Simulation summary

At the harmonic transition-state theory on r2SCAN+rVV10//rev-vdW-DF2 level, H elimination from adsorbed Rh(CH2CHCH2)(CO)2 to adsorbed Rh(CH2CHCH)(CO)2 on Si-terminated RhSi(011) (MnP-type, lattice axes b < a < c) carrying 20.2 Rh/nm² (simulation cell of 1.58 nm² in the surface plane) (remark: the same calculation in rev-vdW-DF2 missed its lab check on clean surfaces' barriers; the barrier may be too high, as the path starts above the reactants' lowest state; may be too fast, as any rise to the separated fragments isn't counted) shows a log10 of the fraction of gas-phase collisions with the surface that lead to reaction at 300 °C of 0.0.
According to harmonic transition-state theory on optB88-vdW//rev-vdW-DF2, the reaction HCl* → Cl* + H* on Si-terminated IrSi(011) (axes b < a < c) precovered with 5.1 OH per nm² (1.57 nm² cell) (remark: the same calculation in rev-vdW-DF2 missed its lab check on clean surfaces' barriers; any barrier to entering the layer is left out) has a log10 of the reactive sticking probability at 300 °C, assuming no blocking by the layer of -0.1.
According to harmonic transition-state theory on optB88-vdW//rev-vdW-DF2, the reaction Ir(MeCp)(chd)* → Ir(cyclo[CH2CHCHCHCHCH])(MeCp)* + H* on Ir(211) precovered with 7.7 NH per nm² (1.82 nm² cell, chd: 1,3-cyclohexadiene) (remark: the same calculation in rev-vdW-DF2 missed its lab check on clean surfaces' barriers; the barrier may be far too high, as the path may not begin at the reactant's lowest pose; the barrier may be too low, as DFT didn't follow the whole path; DFT didn't follow the whole path; may be too fast, as any rise to the separated fragments isn't counted) has a log10 of the reactive sticking probability at 300 °C, assuming no blocking by the layer of -2.8.
According to harmonic transition-state theory on rev-vdW-DF2, the dissociation step *(CH3)2NNH2 → *N(CH3)2 + *NH2 on Br/Mo(110) with 5.3 Br atoms per nm² already on the surface (simulation cell of 1.12 nm² in the surface plane) (remark: this method missed its lab check on clean surfaces' barriers; the layer rearranges into a higher form than its reference, and a lower one may exist; any barrier to entering the layer is left out; may be too fast, as any rise to the separated fragments isn't counted) has a log10 of the reactive sticking probability at 300 °C, assuming no blocking by the layer of -0.1.
According to harmonic transition-state theory on optB88-vdW//rev-vdW-DF2, the surface step Rh(acac)3* → Rh(acac)2* + acac* on a slab of Rh(111) carrying 5.7 preadsorbed CO per nm² (1.57 nm² cell, acac: acetylacetonate) (remark: the same calculation in rev-vdW-DF2 missed its lab check on clean surfaces' barriers; the saddle has no imaginary mode on a rigid slab; any barrier to entering the layer is left out; DFT didn't follow the whole path; may be too fast, as any rise to the separated fragments isn't counted) has a log10 of the reactive sticking probability at 300 °C, assuming no blocking by the layer of 0.0.
According to harmonic transition-state theory on r2SCAN+rVV10//rev-vdW-DF2, the surface reaction Si2H6_ad → SiH3SiH2_ad + H_ad on Si-terminated WSi2(112) (tetragonal phase) in the presence of 8.0 coadsorbed Cl per nm² (simulation cell of 1.24 nm² in the surface plane) (remark: the same calculation in rev-vdW-DF2 missed its lab check on clean surfaces' barriers; the layer has a lower arrangement that the search missed; the saddle has no imaginary mode on a rigid slab; the surface itself rearranges; may include a further rebuilding of the surface; any barrier to entering the layer is left out) has a log10 of the reactive sticking probability at 300 °C, assuming no blocking by the layer of -6.6.
At the harmonic transition-state theory on r2SCAN+rVV10//rev-vdW-DF2 level, the reaction ScCp2Cl* → ScCp2* + Cl* on Al/Sc-terminated Al3Sc(111) precovered with 10.3 Sc per nm² (simulation cell of 2.03 nm² in the surface plane) (remark: the same calculation in rev-vdW-DF2 missed its lab check on clean surfaces' barriers; may include the slab's own magnetism; the program warned about an electronic state; may be too fast, as any rise to the separated fragments isn't counted) shows a log10 of the fraction of gas-phase collisions with the surface that lead to reaction at 300 °C of 0.0.
At the harmonic transition-state theory on RPBE//rev-vdW-DF2 level, the reaction Ru(EtCp)2* → Ru(cyclo[C(CHCH3)CHCHCHCH])(EtCp)* + H* on Al-terminated RuAl(100) precovered with 22.3 Ru per nm² (1.61 nm² cell) (remark: the search may have missed a lower arrangement of the layer; may be too fast, as any rise to the separated fragments isn't counted) shows a log10 of the fraction of gas-phase collisions with the surface that lead to reaction at 300 °C of 0.0.
According to harmonic transition-state theory on rev-vdW-DF2, Cl transfer to the surface (SiH2Cl2* → SiH2Cl* + Cl*) on the Si-terminated Mo3Si(110) slab with a preadsorbed Mo layer of 17.7 atoms nm⁻² (simulation cell of 1.35 nm² in the surface plane) (remark: this method missed its lab check on clean surfaces' barriers; may be too fast, as any rise to the separated fragments isn't counted; a reactant or product has no intact minimum; further bonds break past the saddle) has a log10 of the fraction of gas-phase collisions with the surface that lead to reaction at 300 °C of 0.0.
According to harmonic transition-state theory on RPBE//rev-vdW-DF2, the reaction Ru(C6H6)(tmm)* → Ru(CH2C(CH)CH2)(C6H6)* + H* on Ru(0001) precovered with 7.5 NH per nm² (1.59 nm² cell, tmm: trimethylenemethane) (remark: the layer has a lower arrangement that the search missed; any barrier to entering the layer is left out; may be too fast, as any rise to the separated fragments isn't counted) has a log10 of the reactive sticking probability at 300 °C, assuming no blocking by the layer of -19.7.
At the harmonic transition-state theory on rev-vdW-DF2 level, C2H2* dissociating into CHC* and H* on Ru/Si-terminated RuSi (CsCl type) (110) precovered with 9.3 SiCl per square nanometre (simulation cell of 0.97 nm² in the surface plane) (remark: this method missed its lab check on clean surfaces' barriers; the layer has a lower arrangement that the search missed; the surface itself rearranges; the layer rearranges into a lower form than its reference) shows a log10 of the reactive sticking probability at 300 °C, assuming no blocking by the layer of -7.6.
According to harmonic transition-state theory on r2SCAN+rVV10//rev-vdW-DF2, HCl* → Cl* + H* on RhAl(110) (Al/Rh-terminated) with 6.9 Cl/nm² preadsorbed (simulation cell of 1.01 nm² in the surface plane) (remark: the same calculation in rev-vdW-DF2 missed its lab check on clean surfaces' barriers; any barrier to entering the layer is left out) has a log10 of the reactive sticking probability at 300 °C, assuming no blocking by the layer of -0.9.
According to harmonic transition-state theory on RPBE//rev-vdW-DF2, the reaction Co(tmeda)Cl2* → CoCl2* + tmeda* on Co/Si-terminated CoSi(100) precovered with 10.2 H per nm² (1.56 nm² cell, tmeda: tetramethylethylenediamine) (remark: the barrier may be too high, as the path starts above the reactants' lowest state; only an estimate, as no saddle converged; may be too fast, as any rise to the separated fragments isn't counted) has a log10 of the reactive sticking probability at 300 °C, assuming no blocking by the layer of -21.8.
According to harmonic transition-state theory on optB88-vdW//rev-vdW-DF2, the surface reaction SiH2Cl2* → SiH2Cl* + Cl* over Si-terminated NiSi2(111) with a preadsorbed Cl density of 8.7 per nm² (simulation cell of 1.15 nm² in the surface plane) (remark: the same calculation in rev-vdW-DF2 missed its lab check on clean surfaces' barriers; the barrier may be too high, as the path starts above the reactants' lowest state; the surface itself rearranges; the layer rearranges into a higher form than its reference, and a lower one may exist) has a log10 of the reactive sticking probability at 300 °C, assuming no blocking by the layer of -29.1.
According to harmonic transition-state theory on RPBE//rev-vdW-DF2, F transfer to the surface (NbF5* → NbF4* + F*) on the Si-terminated NbSi2(10-12) slab with a preadsorbed H layer of 9.8 atoms nm⁻² (simulation cell of 1.53 nm² in the surface plane) (remark: the layer rearranges into a higher form than its reference, and a lower one may exist; may be too fast, as any rise to the separated fragments isn't counted) has a log10 of the reactive sticking probability at 300 °C, assuming no blocking by the layer of -15.3.
According to harmonic transition-state theory on r2SCAN+rVV10//rev-vdW-DF2, decomposition of SiH3N(CH3)2* to SiH2N(CH3)2* + H* on Ni/Si-terminated NiSi(111) preloaded with 1.9 (Cp)/nm² (simulation cell of 1.54 nm² in the surface plane) (remark: the same calculation in rev-vdW-DF2 missed its lab check on clean surfaces' barriers; the saddle has no imaginary mode on a rigid slab; any barrier to entering the layer is left out; the saddle is mainly another motion than the bond's breaking; may be too fast, as any rise to the separated fragments isn't counted) has a log10 of the reactive sticking probability at 300 °C, assuming no blocking by the layer of -0.2.
At the harmonic transition-state theory on RPBE//rev-vdW-DF2 level, the reaction Cu(P(CH3)3)(Cp)* → Cu(Cp)* + P(CH3)3* on Al-terminated θ-CuAl2(001) precovered with 6.6 CH3 per nm² (1.83 nm² cell) (remark: the surface itself rearranges; the layer rearranges into a higher form than its reference, and a lower one may exist; may be too fast, as any rise to the separated fragments isn't counted) shows a log10 of the reactive sticking probability at 300 °C, assuming no blocking by the layer of -30.6.
At the harmonic transition-state theory on rev-vdW-DF2 level, AlH(CH3)2* → AlH(CH3)* + CH3* on Al-terminated Al3Ta(110) with 8.6 CH3 nm⁻² preadsorbed (simulation cell of 1.4 nm² in the surface plane) (remark: this method missed its lab check on clean surfaces' barriers; the layer has a lower arrangement that the search missed; the surface itself rearranges; the layer rearranges into a higher form than its reference, and a lower one may exist; any barrier to entering the layer is left out; only an estimate, as no saddle converged; may be too fast, as any rise to the separated fragments isn't counted; a reactant or product has no intact minimum) shows a log10 of the reactive sticking probability at 300 °C, assuming no blocking by the layer of -8.5.
At the harmonic transition-state theory on optB88-vdW//rev-vdW-DF2 level, the reaction Co(CH2CHCH2)(CO)3* → Co(CH2CHCH)(CO)3* + H* on Si-terminated CoSi2(111) precovered with 5.4 CH3 per nm² (1.49 nm² cell) (remark: the same calculation in rev-vdW-DF2 missed its lab check on clean surfaces' barriers; the surface itself rearranges; any barrier to entering the layer is left out; may be too fast, as any rise to the separated fragments isn't counted) shows a log10 of the reactive sticking probability at 300 °C, assuming no blocking by the layer of -2.9.
At the harmonic transition-state theory on r2SCAN+rVV10//rev-vdW-DF2 level, the reaction Si3H8* → SiH3SiH2* + SiH3* on Ni-terminated δ-Ni2Si(100) (axes b < a < c) precovered with 5.7 Cl per nm² (simulation cell of 1.05 nm² in the surface plane) (remark: the same calculation in rev-vdW-DF2 missed its lab check on clean surfaces' barriers; only an estimate, as no saddle converged) shows a log10 of the reactive sticking probability at 300 °C, assuming no blocking by the layer of 0.0.
At the harmonic transition-state theory on RPBE//rev-vdW-DF2 level, the reaction Ti(N(CH3)2)3(Cp)* → Ti(cyclo[CCHCHCHCH])(N(CH3)2)3* + H* on Si-terminated C54-TiSi2(111) precovered with 3.3 N(CH3)2 per nm² (simulation cell of 1.82 nm² in the surface plane) (remark: the barrier may be far too high, as the top wasn't joined to the reactant; no saddle, as the path falls straight to the products; may be too fast, as any rise to the separated fragments isn't counted) shows a log10 of the reactive sticking probability at 300 °C, assuming no blocking by the layer of -30.8.
According to harmonic transition-state theory on RPBE//rev-vdW-DF2, the surface reaction MoO2Cl2_ad → MoOCl2_ad + O_ad on Si-terminated MoSi2(112) (tetragonal phase) in the presence of 5.6 coadsorbed I per nm² (simulation cell of 1.24 nm² in the surface plane) (remark: the surface itself rearranges; the layer rearranges into a higher form than its reference, and a lower one may exist; the search may have missed a lower arrangement of the layer; may be too fast, as any rise to the separated fragments isn't counted) has a log10 of the reactive sticking probability at 300 °C, assuming no blocking by the layer of -20.5.